Computed values

compound & system & method & remark & lattice thermal conductivity at room temperature with defect scattering from force-constant changes only [W/mK] \\
\hline
rutile tin dioxide & substitutional C impurity at the O site, orientationally averaged, 1×10²⁰ cm⁻³ defects in the +4 charge state, C displaced on relaxation into an interstitial–vacancy-like pair, without phonon–carrier scattering & HSE06 (partly with r2SCAN force constants) + T-matrix and Boltzmann transport & the same calculation in r2SCAN missed its lab check on dopants that give free carriers; the defect's scattering is probably a little low; rough, as a distortion around the defect is nearly unstable & 18.9 \\